Compound	Space group	System	Functional	Remark	Result
PtAu	Cmmm	-	r2SCAN meta-GGA	-	volume 16.5 Å³ per atom
KAu2PSe4	I222	-	HSE06 hybrid DFT	-	formation energy -0.43 eV per atom
ScNiNS	P4/mmm	-	r2SCAN meta-GGA	-	volume 12.9 Å³ per atom
C6H3Cl2NO2	P21/m	at 4 gigapascals	rVV10	doubtful: two programs disagree under rVV10	hole mass (harmonic mean over directions) 3.086 m_e
Ta2Mo5Co	Pmmm	-	EAM (force field)	-	shear modulus (Hill average) 92.62 GPa; Young's modulus (Hill average) 243.8 GPa; Poisson's ratio (Hill average) 0.316; longitudinal speed of sound in a polycrystal 5.383 km/s; transverse speed of sound in a polycrystal 2.791 km/s; elastic Debye temperature 371.3 K
ordered GaP0.875Sb0.125	I-42m	(001)-plane biaxial strain: +0.8%	TPSS	-	hole mass (harmonic mean over directions) 0.193 m_e
RbNaSc2S4	P-6m2	-	DFT (PBEsol)	-	volume 21.6 Å³ per atom
C17H13F3O5S	P-1	at 2 gigapascals	PBEsol+D3(BJ)	-	electron effective mass 4.46 electron masses
RbMnS2	I-4m2	-	SCAN	not the ground state	density of states within about 0.2 eV of the Fermi level 0.465 states/eV per atom; mean Fermi velocity 3.003 10⁵ m/s; spin polarisation near the Fermi level 100 %; largest spin moment on one atom 3.813 μB
CeMg2Si2-type BaPd2As2	-	at 3 gigapascals	WC	-	volume 20.5 Å³ per atom
Ag15P4S16Cl3	I-43d	(110)-plane biaxial strain: +1.5%	r2SCANh	-	calculated smallest direct gap 2.450 eV
Cu2SnZnO4	P2/m	at 16 GPa	r2SCAN meta-GGA	-	median energy of the optical transitions 5.818 eV